Calculated properties

interfacial O-vacancy–NH complex at the amorphous SiO2/β-Ga2O3(-201) interface, β-Ga2O3, d = 1.0 Å from interface 1; HSE (remark: one site in one model; the passivant doesn't stay bonded at the defect; this method missed its lab check); A_iso(14N) of the atom with the highest spin population, q = +4 31.1 MHz
N-on-O substitution close to the Al2O3/Al0.25Ga0.75N(0001) heterointerface, amorphous Al2O3 on Al0.25Ga0.75N(0001) (Ga face), interface no. 1, 4.7 Å from the interface into the Al2O3, site with 3 Al nearest neighbours; HSE (remark: one site in one model; this method missed its lab check); A_iso(14N) of the atom with the highest spin population, q = 0 22.1 MHz
N substituting for O near the a-Al2O3/a-InGa3Zn2O8 interface, site in the amorphous InGa3Zn2O8 film, 0.2 Å off interface 1, bonds to 1 aluminum, 1 gallium and 1 zinc; HSE (remark: one site in one model; this method missed its lab check); A_iso(14N) of the atom with the highest spin population, q = 0 28.6 MHz
O vacancy with extra NH, near the a-Al2O3/a-SiO2 interface, 1.2 Å deep in a-Al2O3, measured from interface 1; HSE (remark: one site in one model; the passivant doesn't stay bonded at the defect; this method missed its lab check); A_iso(14N) of the atom with the highest spin population, q = +1 23.1 MHz
N substituting for O near the a-HfO2/a-SiO2 interface, a-HfO2 side, 1.3 Å from interface 1, site with 3 Hf nearest neighbors; HSE (remark: one site in one model; this method missed its lab check); A_iso(14N) of the atom with the highest spin population, q = +3 17.2 MHz
oxygen vacancy with adjacent nitrogen substitution (2 N for 2 O) close to the interface of amorphous SiO2 on amorphous InGaZnO4 (model 2), 6.6 Å deep in a-InGaZnO4, measured from interface 1; HSE (remark: one site in one model; involves a charge at which two N have bonded as N2 or its anion; this method missed its lab check); A_iso(14N) of the atom with the highest spin population, q = +5 8.8 MHz
interstitial H near the interface of Si3N4 on the polar faces of GaN, Ga-face (0001) GaN against a-Si3N4, interface 1, 2.7 Å into the amorphous side, neighbours 1 N (charge +2) or 1 Si (charge -1); HSE (remark: one site in one model; the defect moves or rebonds away from this site; this method missed its lab check); A_iso(14N) of the atom with the highest spin population, q = +2 26.6 MHz
N_O with added H near the a-Al2O3/a-In3GaZn2O8 interface, 2.4 Å deep in a-In3GaZn2O8, measured from interface 1; HSE (remark: one site in one model; this method missed its lab check); A_iso(14N) of the atom with the highest spin population, q = +3 39.4 MHz